DFT results

When Ni3Cu [Cmmm] is calculated with SOGGA, the density of states within about 0.4 eV of the Fermi level is 1.498 states/eV per atom, the spin polarisation near the Fermi level is -45.12 % and the largest spin moment on one atom is 0.508 μB. We ran r²SCAN on ordered Mg0.5Zn0.5Pd [I4/mmm] and found that its density of states within about 0.4 eV of the Fermi level is 0.254 states/eV per atom. When a neutral Co vacancy (site 2 of 3) in Mn6Co5Pt [Immm] (24-atom cell) is calculated with vdW-DF-cx, the density of states within about 0.4 eV of the Fermi level is 0.892 states/eV per atom, the spin polarisation near the Fermi level is 67.32 %, the net spin moment of the cell is 47.25 μB and the largest spin moment on one atom is 3.005 μB. When Nb substituting for Ta in TaFe [Pm-3m] (1 in 16) is calculated with r²SCAN, the density of states within about 0.4 eV of the Fermi level is 0.701 states/eV per atom, the spin polarisation near the Fermi level is 50.25 %, the net spin moment of the cell is 16.15 μB and the largest spin moment on one atom is 1.614 μB. When MgIr3 [I4/mmm] is calculated with GGA-PBEsol, the density of states within about 0.4 eV of the Fermi level is 0.676 states/eV per atom. We ran LDA on alpha-stannous oxide and found that its density of states within about 0.4 eV of the Fermi level is 0.053 states/eV per atom. We ran GGA-PBEsol on D022 TiAl3 [I4/mmm] and found that its density of states within about 0.4 eV of the Fermi level is 0.449 states/eV per atom. We ran HSE06 on Sc2Hf2N3 [P-1] and found that its density of states within about 0.4 eV of the Fermi level is 0.251 states/eV per atom. When a neutral vacant Al site (next to 4 Pt and 3 Ru) in Ru3Pt4NiAl4 [Cm] (supercell of 36 atoms) is calculated with GGA-PBEsol, the density of states within about 0.4 eV of the Fermi level is 0.779 states/eV per atom. When AgCu5 [P4/mmm] is calculated with HISS, the density of states within about 0.4 eV of the Fermi level is 0.224 states/eV per atom. When a neutral vacant In site (11-fold site) in CuIn2 [I41/acd] (supercell of 24 atoms) is calculated with r²SCAN, the density of states within about 0.4 eV of the Fermi level is 0.321 states/eV per atom. We ran HSE03 on Ru5Pt7 [Cm] and found that its density of states within about 0.4 eV of the Fermi level is 0.797 states/eV per atom. When a neutral vacant Zr site (site 1 of 2) in HfZr2PtTe8 [P3m1] (supercell of 36 atoms) is calculated with SOGGA, the density of states within about 0.4 eV of the Fermi level is 0.431 states/eV per atom. When Hf6Zr2C4N [C2/m] is calculated with r2SCAN+SOC (remark: doubtful: the average over energy may be far from the value at the Fermi level itself, and can even change the other way), the density of states within about 0.4 eV of the Fermi level is 0.341 states/eV per atom. When an Ag atom occupying a Zn lattice site in Y2ZnAl [Fm-3m] (site fraction 1/8) is calculated with r2SCAN+D3(BJ)-ATM, the density of states within about 0.4 eV of the Fermi level is 0.578 states/eV per atom. When a Ru atom occupying an Ir lattice site in Ir2NiGa [Fm-3m] (site fraction 1/16) is calculated with r²SCAN, the density of states within about 0.4 eV of the Fermi level is 0.611 states/eV per atom, the spin polarisation near the Fermi level is -48.77 %, the net spin moment of the cell is 15.98 μB and the largest spin moment on one atom is 1.109 μB. We ran HSE06 on substitutional Sc in Mo (molybdenum) (site fraction 1/32) (remark: doubtful) and found that its density of states within about 0.4 eV of the Fermi level is 0.426 states/eV per atom. When a neutral Fe vacancy in NbFeB4 [P6/mmm] (24-atom cell) is calculated with r2SCAN+rVV10, the density of states within about 0.4 eV of the Fermi level is 0.316 states/eV per atom. When a Cu atom occupying an Ir lattice site in Mo6IrPt [Pm-3] (site fraction 1/4) is calculated with r²SCAN, the density of states within about 0.4 eV of the Fermi level is 0.935 states/eV per atom. We ran GGA-PBEsol on a neutral vacant Te site (site 1 of 2) in Sc5Te2 [Cmcm] (supercell of 28 atoms) (remark: doubtful: it relaxed to a cell whose proportions differ from the given one's by over 8%) and found that its density of states within about 0.4 eV of the Fermi level is 1.063 states/eV per atom. We ran BEEF-vdW on a neutral Se vacancy in Sc2AsSe [P4/mmm] (32-atom cell) and found that its density of states within about 0.4 eV of the Fermi level is 0.448 states/eV per atom. We ran GGA-PBEsol on a W atom occupying a Nb lattice site in NbMo7 [P4/mmm] (site fraction 1/4) and found that its density of states within about 0.4 eV of the Fermi level is 0.569 states/eV per atom. When a neutral vacant As site (6-fold site) in ScRh6As4 [P-6m2] (supercell of 33 atoms) is calculated with LDA (remark: doubtful: the average over energy may be far from the value at the Fermi level itself, and can even change the other way), the density of states within about 0.4 eV of the Fermi level is 0.521 states/eV per atom. When TiSn3S5Se3 [P1] is calculated with r²SCAN (remark: doubtful: the average over energy may be far from the value at the Fermi level itself, and can even change the other way), the density of states within about 0.4 eV of the Fermi level is 0.214 states/eV per atom.